Q: What does PBEsol give for the (100) surface of ScPd2Cu (I4/mmm) (8.0 Å film)?
A: The electron work function is 4.1 eV.

Q: What does PBEsol give for HfVO<sub>4</sub>(010) surface (No. 13) (10.2 Å film)?
A: The electron work function is 5.0 eV.

Q: What does HSE06 give for Sc<sub>3</sub>RhNi<sub>2</sub>(101) surface (No. 123) (9.0 Å film)?
A: The electron work function is 3.5 eV.

Q: What does r2SCAN give for BaMgAuGa<sub>2</sub>(100) surface (No. 44) (8.9 Å film)?
A: The electron work function is 3.4 eV.

Q: What does optB88-vdW give for TaPd<sub>2</sub>(001) surface (No. 139) (16.7 Å film)?
A: The electron work function is 5.2 eV.

Task: estimate the PBEsol+SOC result for the (11-20) surface of Fe (P6/mmm) (3.8 Å film).
Answer: electron work function 4.7 eV
As measured, Fe (α) has a work function of 4.5 eV (Richardson value, thermionic emission).

Q: What does r²SCAN+D4 give for Ag<sub>7</sub>In<sub>6</sub>(10-11) surface (No. 166) (4.8 Å film)?
A: The electron work function is 4.2 eV.

Q: What does PBEsol give for Ti<sub>2</sub>NiAs(010) surface (No. 11) (7.1 Å film)?
A: The electron work function is 3.9 eV.

Q: What does PBEsol give for a film with its surfaces parallel to the (0001) planes of Cu<sub>3</sub>Si (tricopper silicide) (about 8 Å thick, with Pd for the outermost Cu) (remark: doubtful)?
A: The electron work function is 5.0 eV.

Task: estimate the MGGAC result for NbRuGe(11-20) surface (No. 187) (4.2 Å film).
Answer: electron work function 4.7 eV

Q: What does optPBE-vdW give for Y<sub>4</sub>ZnC<sub>2</sub>Bi(11-20) surface (No. 187) (9.1 Å film)?
A: The electron work function is 3.3 eV.

Task: estimate the r2SCAN result for simple cubic polonium(110) surface (11.7 Å film).
Answer: electron work function 4.6 eV

Q: What does GAM give for a film with its surfaces parallel to the (110) planes of ScPt (about 14 Å thick, with Ir for the outermost Pt)?
A: The electron work function is 3.7 eV.

Task: estimate the r²SCAN+rVV10 result for TaW<sub>6</sub>(10-10) surface (No. 148) (10.3 Å film).
Answer: electron work function 4.7 eV

Q: What does PBEsol give for Ba<sub>6</sub>Mg<sub>2</sub>In(100) surface (No. 69) (9.1 Å film)?
A: The electron work function is 2.5 eV.

Q: What does HISS+SOC give for a film with its surfaces parallel to the (001) planes of Sc<sub>3</sub>Ga<sub>2</sub>N<sub>5</sub> (about 8 Å thick ({110} on the underlying cubic axes), with As for the outermost N) (remark: doubtful: this k-mesh is coarse for a metal)?
A: The electron work function is 4.5 eV.